Calculated properties

We ran r²SCAN on CaAuLi in Imm2 (at 3 GPa) and found that its longest distance from Li to its first shell of neighbours is 3.276 Å and its change in volume is -6.078 %.

We ran SevenNet-l3i5 (machine-learned potential) on CuAuCa₂ in Fm-3m and found that its lowest optical phonon at the zone centre (negative if imaginary) is 47.46 cm⁻¹.

When Zr₃SeS in Cmcm is calculated with HSE06+D3(BJ), the energy of formation is -1.42 eV/atom.

When Li2AgSO4F in P-42m is calculated with r²SCAN (remark: doubtful: the cell and its end members may not have kept one structure), the energy of mixing from Ag3SO4F and Li3SO4F in the P-43m structure is 50.71 meV/atom.